Crystal, Space group, Case, Method, Remark, E_surf [J/m2]
MgYGe (magnesium yttrium germanide), I4/mmm, "(001) surface plane, film thickness 7.6 Å", PBEsol, -, 1.0
(010)-oriented intermetallic Ni₃CuSn₃ surface, Cm, film thickness 6.1 Å, r2SCAN+rVV10, -, 1.3
(010)-oriented In₂PAs surface, Cm, film thickness 6.3 Å, HSE06, -, 0.6
(010)-oriented Cu₂TeSe₃ surface, Cc, film thickness 11.4 Å, HSE12, doubtful: it includes the strain energy of another functional's geometry, 0.2
(110)-oriented intermetallic ZrPtZn₂ surface, F4̄3m, film thickness 6.7 Å, HSE06, doubtful: it includes the strain energy of another functional's geometry, 1.5
(010)-oriented Rb₂TiBr₄I₂ surface, C2/m, film thickness 11.2 Å, PET-OMAD-S (machine-learned potential), -, 0.1
Bi₃GaO₆ (bismuth gallium oxide), P2₁/c, "(001) surface plane, film thickness 12.2 Å", SevenNet-l3i5 (machine-learned potential), "doubtful: the cells may differ in a second way, such as a distortion that only some of them made, so their differences needn't come from the stated change", 0.6
(100)-oriented intermetallic SrCaAg surface, I4mm, film thickness 7.6 Å, PBEsol, -, 0.6